DFT results

| Crystal | Case | Theory | Remark | Stable charge state at the a-InGaZnO$_{4}$ VBM [e] | Stable charge state with the Fermi level at the conduction band minimum of a-InGaZnO$_{4}$ [e] |
|---|---|---|---|---|---|
| Ga vacancy near the interface of amorphous SiO2 on amorphous InGaZnO4 (model 2) | 2.4 Å deep in a-InGaZnO$_{4}$, measured from interface 1 | TASK | one site in one model; shallow levels aren't counted; the defect moves or rebonds away from this site; includes a wider rearrangement of the stack | 1 | -3 |
| an O vacancy with added N near the interface of amorphous Al2O3 on amorphous InGaZnO4 | 6.4 Å into the amorphous InGaZnO4 from interface 1 | HISS | one site in one model; shallow levels aren't counted; the passivant doesn't stay bonded at the defect; includes a wider rearrangement of the stack | 4 | -1 |